Simulation summary

MgPo [F-43m] was studied in HSE, where its computed minimum direct energy gap equals 1.88 eV and its computed band gap including spin-orbit coupling equals 1.07 eV.

Within r²SCAN, IrY3S6 [Ia-3] is found to have a crystallographic density D_x of 4.65 g/cc, an energy relative to competing phases of 168 meV per atom and a cohesion energy of 5.49 eV atom⁻¹.

Gd8Si4O19 [P2_1] was studied in r²SCAN, where its ΔH_f equals -3.5 eV atom⁻¹.

Within r2SCAN+rVV10, Y2C3 [I-43d] is found to have a volume per atom of 14 Å3/atom.

Within RPBE, the (111) surface of Al11CuTi4 [I4/mmm] is found to have a RPBE ΔE_ads(*H) of -0.45 eV.

The (100) surface of GaCu2Ba2 [Immm] was studied in GGA-PBEsol, where its E_vac − E_F equals 2.0 eV.

Within r2SCAN+rVV10, Sc3Te3Se [I4_132] is found to have a degree of elongation of the equilibrium particle shape of 1, a flatness of the Wulff construction of 1, a weighted surface energy of the Wulff shape of 0.58 J/m², a formation energy of a 5 nm nanoparticle of -1.424 eV atom⁻¹ and a sphericity Ψ of the equilibrium particle shape of 0.92.

NaSr2YOs4Si4 [P4/mmm] was studied in r²SCAN, where its K_0 equals 44 GPa.

Within r²SCAN, V4Ti2C5 [C2/m] is found to have a volume per atom of 10 Å3/atom.

Within DFT-LDA, ZrNi4Sb2 [P42/mnm] is found to have a crystallographic density D_x of 9.29 g/cc, an energy relative to competing phases of 104 meV per atom and a DOS at the Fermi level of 0.87 per eV per atom.

Within r²SCAN, HfNi6Pd4ZnAl8 [I-4] is found to have a shear modulus μ of 56 GPa and an elastic modulus of 152 GPa.

Pd2Rh4Co [R-3m] was studied in GGA-PBEsol (remark: the magnetic order is undecided), where its magnetization M equals 0.2 Bohr magnetons per atom.

Within r2SCAN+rVV10, LaKTe2 [R-3m] is found to have a crystallographic density D_x of 4.69 g/cc, an energy relative to competing phases of -90 meV per atom and a cohesion energy of 4.28 eV atom⁻¹.

CdAs2 [I4_122] (elements: metals) was studied in HSE, where its formation energy E_f of the most favorable swap defect between two different elements equals 2.43 eV.

Zr2CuYO6 [R-3m] was studied in r²SCAN, where its ΔH_f equals -3.2 eV atom⁻¹.

GdSc22AlTe12S24 [Pmm2] was studied in r2SCAN+rVV10 (remark: the magnetic order is undecided), where its largest site-resolved magnetic moment equals 6.95 Bohr magnetons, its J_s equals 0.05 T and its magnetic energy difference ΔE = E_other − E_FM (lowest-energy other order) equals 0.0 meV per magnetic atom.

LaRh2P2 [I4/mmm] was studied in r²SCAN, where its crystallographic density D_x equals 8.10 g/cc, its energy relative to competing phases equals 76 meV per atom, its cohesion energy equals 5.48 eV atom⁻¹ and its DOS at the Fermi level equals 0.61 per eV per atom.

Ga2Zn2O5 [R3m] was studied in r²SCAN, where its volume per atom equals 11 Å3/atom.

NbHf3C4 [P6_3/mmc] was studied in r²SCAN, where its K_0 equals 261 GPa.

Within r²SCAN, the (021) surface of Mo7Hf [C2/m] is found to have an E_vac − E_F of 4.2 eV.

The (20-21) surface of Pt3SbP5 [P3] was studied in r²SCAN (remark: may be polar), where its γ_surf equals 1.6 J/m².

The (10-11) surface of Pt2ZrAl [P63/mmc] was studied in GGA-PBEsol, where its γ_surf equals 2.2 J/m².

Within DD-RSH-CAM, Hf2Dy2O7 [Fd-3m] (remark: 4f levels left out) is found to have a computed DD-RSH-CAM minimum direct gap minus fundamental gap of 0.04 eV.

Within HSE, PtCs2Te2S [C2/m] is found to have a computed band gap of 1.2 eV.